Simulation summary

crystal; symmetry; system; functional; remark; total magnetic moment per cell [μ_B]; highest spin moment of any atom [μ_B]
RbKCa2Sb2; P4mm; neutral missing Rb atom, simulation box of 24 atoms; PBEsol; doubtful; 0.136; 0.010
Mg3Nb6O11; P-3m1; V substituting for Mg (4-fold site), 1 in 6; r2SCAN; doubtful: the moment doesn't fit the electron count, so bands are partly filled on this k-mesh; 2.125; 1.620
Mn3Cu3Se8; R-3m; neutral missing Cu atom (4-fold site), simulation box of 28 atoms; HSE06; -; 15.02; 3.926
Mn2InTaO6; R3; S substituting for O (site 1 of 2), 1/24 substitution; PBEsol; -; 0.000; 4.103